rock-salt ScAs in Fm-3m, cubic by PBEsol -> weighted surface energy of the Wulff shape 0.793 J/m2, dominant facet family's share of the equilibrium crystal shape (ECS) area 100 %, ECS flatness 1, Wulff shape elongation 1, particle sphericity from the Wulff construction 0.81, 5 nm particle formation energy -1.275 eV/atom
rhombohedral NdCoH6 in R-3m, rhombohedral, (01-12) slab by band alignment (HSE06, as a correction to r2SCAN+rVV10) (remark: 4f levels left out) -> minimum band offset relative to InP (HSE06) 0.31 eV, HSE06 hole injection barrier from InP at the lowest-energy surface 0.97 eV, electron injection barrier from InP at the most stable face (HSE06) 0.31 eV
ScIn3S6 in I41/amd by r2SCAN -> magnetic moment per atom 0.00 μB per atom
orthorhombic Ra3Sb2O in Cmcm, orthorhombic by r2SCAN+rVV10 -> crystallographic density Dx 7.03 g cm⁻³, formation energy with respect to competing phases 113 meV per atom, E_coh per atom 3.77 eV/atom, electronic DOS g(EF) 0.24 per eV per atom
monoclinic Re7Co3 in P2_1, monoclinic by r2SCAN -> bulk modulus B0 326 GPa
CuC3H6S3I in P-1, (1-11) surface by the study of adsorption in HSE06 (starting from r2SCAN+rVV10's structures) -> CO adsorption energy (HSE06) -0.50 eV
rhombohedral AgIrS2 in R-3m, rhombohedral, neutral V_S defect by r2SCAN -> net magnetic moment of the vacancy supercell relative to the pristine supercell 0.00 μB
xenotime HoPO4 by HSE06 (remark: 4f levels left out) -> calculated band gap Eg 8.05 eV
CaMgSiO4 olivine by r2SCAN -> high-frequency dielectric constant ε∞ (r2SCAN) 2.75
hexagonal Zr3N in P6_3/mmc, hexagonal, (10-16) slab by r2SCAN -> work function 3.16 eV
MnFeAs in P-62m, (11-21) surface by BEEF-vdW, on RPBE's structures -> adsorption energy ΔE_O calculated with the BEEF-vdW functional -0.76 eV
AgMg2InSe4 in Cm by HSE06 -> formation enthalpy -0.96 eV/atom
orthorhombic Na2NiP2 in Cmcm, orthorhombic by r2SCAN -> V/N 19.1 Å³/atom
monoclinic RbCuTe2 in P2_1/c, monoclinic by r2SCAN+rVV10 -> shear elastic modulus 11 GPa, modulus of elasticity 29 GPa
cubic ordered MgSe0.875S0.125 in F-43m, cubic, (210) slab by r2SCAN -> surface energy σ 0.81 J/m2
monoclinic GeAs in C2/m by r2SCAN+D4 -> vacuum potential step across an isolated monolayer 0.00 eV
TaRu3 in P-6m2 by revTPSS -> crystallographic density Dx 13.91 g cm⁻³, electronic DOS g(EF) 1.01 per eV per atom
orthorhombic NaTaO3 in Pnma, orthorhombic, (001) slab by r2SCAN -> surface energy σ 1.32 J/m2
smithsonite (ZnCO3) in R-3c, rhombohedral, (10-17) slab by r2SCAN -> surface energy σ 0.62 J/m2
monoclinic Mg2CdSe3 in Cc, monoclinic, Br_Se defect by a hydrogen-like model (on r2SCAN+rVV10's band mass) (remark: a hydrogen-like estimate) -> donor level below the CBM (DD-RSH-CAM) 0.05 eV, min(ET − EV, EC − ET) for the deepest defect level in DD-RSH-CAM 0.05 eV
Cu2CdGeTe4 in I-42m, (102) surface by RPBE (remark: relaxed again to a volume 9% larger than its try's) -> RPBE ΔE_ads(*H) -0.25 eV, RPBE adsorption energy of CO -0.44 eV, RPBE adsorption energy of H relative to that of CO 0.20 eV
rhombohedral BiAlO3 in R3c, F on O's site by a hydrogen-like model (on r2SCAN+rVV10's band mass) (remark: a hydrogen-like estimate) -> deepest defect level from the nearest band edge (HSE06) 0.00 eV, HSE06 donor transition level of the dopant below the conduction-band minimum 0.00 eV
cubic Fe13Ga3 in Pm-3m, cubic, (100) slab by r2SCAN (remark: on the Fe side of (100), next to Fe) -> r2SCAN N2(g) dissociative chemisorption barrier 0.54 eV, r2SCAN activation energy for dissociation of adsorbed N2 1.42 eV, r²SCAN transition state energy for dissociative chemisorption of N2 0.541 eV, EFS(N2 dissociation, adjacent fragments, r²SCAN) -2.17 eV
monoclinic Ca5Pb2GaBr16 in Cm, monoclinic by HSEsol -> calculated Eg (direct) 0.93 eV, crystallographic density Dx 3.96 g cm⁻³, formation energy with respect to competing phases 50 meV per atom